We ran DFT-PBEsol on ordered AlP0.4Sb0.6 in I-4m2, no. 119 (remark: doubtful) and found that its ⟨ε∞⟩ is 10.79, its orientation-averaged phonon thermal conductivity at room temperature is 21.65 W/mK, its lattice thermal conductivity perpendicular to the c axis at room temperature is 25.46 W/mK, its direction-averaged lattice contribution to the thermal conductivity at room temperature with every element isotopically pure is 21.97 W/mK and its long-wavelength index of refraction (isotropic average) is 3.284.

We ran DFT-PBEsol on CsBe4P3 in P4/mmm (remark: doubtful) and found that its ⟨ε∞⟩ is 8.675 and its long-wavelength index of refraction (isotropic average) is 2.945.

When LiZrPdGa in F-43m, no. 216 is calculated with DFT-PBEsol (remark: doubtful), the ⟨ε∞⟩ is 20.57, the orientation-averaged phonon thermal conductivity at room temperature is 11.68 W/mK, the direction-averaged lattice contribution to the thermal conductivity at room temperature with every element isotopically pure is 12.62 W/mK and the long-wavelength index of refraction (isotropic average) is 4.535.

When ordered Sr0.5Ca0.5BiO3 in R3, no. 146 (-0.75% biaxial strain parallel to (10-10)) is calculated with r2SCAN+D3(BJ)-ATM, the ⟨ε∞⟩ is 4.580 and the long-wavelength index of refraction (isotropic average) is 2.140.

We ran DFT-PBEsol on NaAgNb6O16 in C2, no. 5 and found that its ⟨ε∞⟩ is 6.126 and its long-wavelength index of refraction (isotropic average) is 2.475.

When Cd2HgZn3S6 in P3m1, no. 156 is calculated with EV93, the ⟨ε∞⟩ is 5.713 and the long-wavelength index of refraction (isotropic average) is 2.390.

When ZnCdSn3O8 in Cm, no. 8 (+1.5% strain applied along the [010] axis) is calculated with r2SCAN+D3(BJ)-ATM, the ⟨ε∞⟩ is 3.979 and the long-wavelength index of refraction (isotropic average) is 1.995.

When Cs2CdSeS in Ima2, no. 46 is calculated with DFT-PBEsol, the ⟨ε∞⟩ is 4.367 and the long-wavelength index of refraction (isotropic average) is 2.090.